Calculated properties

According to DFT (PBEsol), YSc2InN4 (I-4m2) (uniaxial [001] strain of -3%, laterally clamped) has a mean NN distance of 2.197 Å, a shortest In–neighbor distance in the first coordination shell of 2.315 Å and a first-shell In bond distance (max.) of 2.331 Å.
According to DFT (LDA), LaYO3 (P-3m1) (+3.6% equibiaxial strain in (0001), other strain components zero) has a mean NN distance of 2.362 Å, a shortest O–neighbor distance in the first coordination shell of 2.240 Å and a first-shell O bond distance (max.) of 2.911 Å.
According to DFT (PBE), Ba2SbVO6 (Amm2) (using the Pb2SbVO6 cell parameters) has a mean NN distance of 1.953 Å and a ⟨d⟩ from the Ba site to its 5 NNs of 2.649 Å.
According to DFT (PBEsol), Yb2RbTlS2Se2 (R3m) (-3.6% biaxial strain in the (0001) plane, other dimensions held) has a mean NN distance of 2.806 Å, a shortest Tl–neighbor distance in the first coordination shell of 3.008 Å and a first-shell Tl bond distance (max.) of 3.048 Å.
At the DFT (PBEsol) level, Cd3ZnS4 (P-43m) (on the lattice of Cd3ZnSe4) shows a mean NN distance of 2.523 Å and a ⟨d⟩ from the S site to its 4 NNs of 2.589 Å.
According to DFT (PBE), Y3LuO6 (R3) (+3.6% equibiaxial strain in (0001), other strain components zero) has a mean NN distance of 2.291 Å, a shortest Y–neighbor distance in the first coordination shell of 2.303 Å and a first-shell Y bond distance (max.) of 2.410 Å.
At the DFT (PBE) level, 4H-Ge (P63/mmc) (-4.5% biaxial strain in the (0001) plane, other dimensions held) shows a mean NN distance of 2.412 Å, a shortest Ge–neighbor distance in the first coordination shell of 2.412 Å and a first-shell Ge bond distance (max.) of 2.467 Å.
According to DFT (PBE), SnSi3O8 (C2/m) ([100]–[010] shear strain: +1.5%) has a mean NN distance of 1.814 Å, a shortest Si–neighbor distance in the first coordination shell of 1.765 Å and a first-shell Si bond distance (max.) of 1.907 Å.
At the DFT (PBEsol) level, WRe3B8 (Imm2) (+2.4% equibiaxial strain in (001), other strain components zero) shows a mean NN distance of 1.974 Å, a shortest Re–neighbor distance in the first coordination shell of 2.263 Å and a first-shell Re bond distance (max.) of 2.321 Å.
According to DFT (PBEsol), an ultrathin sheet of Ti2S3Se has a mean NN distance of 2.407 Å, a thickness d from the bottommost to the topmost atom of 3.143 Å, an a of 3.322 Å, a cell length b of 5.756 Å and a ⟨d⟩ from the Ti site to its 10 NNs of 2.799 Å.
At the DFT (r2SCAN) level, tetragonal Mo2B (I4/mcm) (+2% equibiaxial strain in (001), other strain components zero) shows a mean NN distance of 2.401 Å, a shortest Mo–neighbor distance in the first coordination shell of 2.413 Å and a first-shell Mo bond distance (max.) of 3.058 Å.
According to DFT (PBEsol), PtNiSi2 (Pmn21) (+4.5% equibiaxial strain in (010), other strain components zero) has a mean NN distance of 2.401 Å, a shortest Si–neighbor distance in the first coordination shell of 2.385 Å and a first-shell Si bond distance (max.) of 2.874 Å.
At the DFT (PBE) level, Ga2O3 (R-3c) (using the Al2O3 cell parameters) shows a mean NN distance of 1.863 Å and a ⟨d⟩ from the Ga site to its 6 NNs of 1.936 Å.
According to DFT (PBE), Co6HfZr2Si6 (C2/m) (+1.5% uniaxial strain along [100], other dimensions held) has a mean NN distance of 2.375 Å, a shortest Si–neighbor distance in the first coordination shell of 2.242 Å and a first-shell Si bond distance (max.) of 2.383 Å.
At the DFT (PBE) level, Hf2SiGe (Pmmm) (using the Ti2SiGe cell parameters) shows a mean NN distance of 2.637 Å and a ⟨d⟩ from the Hf site to its 12 NNs of 2.813 Å.
According to DFT (PBEsol), TiPtPd2Si4 (Pm) (using the TiPtNi2Si4 cell parameters) has a mean NN distance of 2.374 Å and a ⟨d⟩ from the Pd site to its 6 NNs of 2.397 Å.